Formula	Symmetry	Theory	Result
PdNi2Ge4	R-3m, rhombohedral	GGA-PBEsol	electronic density of states near the Fermi level (within about 0.2 eV) 0.341 states/eV per atom; Voigt–Reuss–Hill shear modulus 52.76 GPa; VRH Young's modulus 140.4 GPa; c11 193.9 GPa; c12 124.3 GPa; c13 86.47 GPa
AgPt5	C2/m, monoclinic	MS-B86bl	electronic density of states near the Fermi level (within about 0.2 eV) 1.209 states/eV per atom